We ran HSE06 on a neutral N interstitial in Cr2NbMoN4 in P3m1 (32-atom cell) (remark: doubtful: the cells may be in different spin or electronic states, so their differences needn't come from the stated change) and found that its M_tot per cell is 2.562 μB.
When neutral Mo on the Te site (site 3 of 4) in MoVTe4 in P-3m1 (supercell size: 36 atoms) is calculated with r²SCAN+rVV10 (remark: doubtful: the moment doesn't fit the electron count, so bands are partly filled on this k-mesh), the M_tot per cell is 4.25 μB and the largest atomic spin magnetic moment is 1.931 μB.
We ran r²SCAN+rVV10 on an Au atom occupying a Mn lattice site in Mg2MnO3 in Immm (1 out of 6) and found that its M_tot per cell is 4 μB and its largest atomic spin magnetic moment is 4.312 μB.
When P substituting for Ge in La2GeI2 in R-3m (1 in 7) is calculated with rVV10 (remark: doubtful), the M_tot per cell is 0.442 μB and the largest atomic spin magnetic moment is 0.013 μB.
We ran PBEsol on Be substituting for Al in ZnAl2O4 spinel in Fd-3m (1 in 8) (remark: doubtful: the moment doesn't fit the electron count, so bands are partly filled on this k-mesh) and found that its M_tot per cell is 0.532 μB and its largest atomic spin magnetic moment is 0.052 μB.
When a C atom occupying a N lattice site in Sr4N2BrI in R-3m (1 out of 8) is calculated with MS-PBEl, the M_tot per cell is 1 μB.
When an As atom occupying a Se lattice site in K2PbSSe in P-1 (1 out of 6) is calculated with r2SCAN, the M_tot per cell is 1 μB and the largest atomic spin magnetic moment is 0.381 μB.
We ran r²SCAN+rVV10 on a Sb atom occupying a Se lattice site (next to 4 Cd) in MgCd4Se5 in I-4 (1 out of 15) and found that its M_tot per cell is 1 μB and its largest atomic spin magnetic moment is 0.312 μB.
We ran DD-PBE0 on a Zn atom occupying a Ti lattice site in antiferrodistortive SrTiO3 (1 out of 8) (remark: doubtful) and found that its M_tot per cell is 0.500 μB and its largest atomic spin magnetic moment is 0.040 μB.
We ran PBEsol+SOC on neutral Y on the In site (site 2 of 2) in KYIn2Br6 in R3 (supercell size: 30 atoms) and found that its M_tot per cell is 1.999 μB, its largest atomic spin magnetic moment is 0.469 μB and its largest absolute orbital contribution to an atom's magnetic moment is 0.007 μB.
When an Ir atom occupying a Mo lattice site (site 2 of 2) in alpha-NiMoO4 in C2/m (1 out of 4) is calculated with TASK (remark: doubtful: the moment doesn't fit the electron count, so bands are partly filled on this k-mesh), the M_tot per cell is 7.668 μB and the largest atomic spin magnetic moment is 1.676 μB.
When P substituting for O (5-fold site) in Sr2ZrO4 in Pbam (1 in 16) is calculated with AK13, the M_tot per cell is 1.006 μB and the largest atomic spin magnetic moment is 0.387 μB.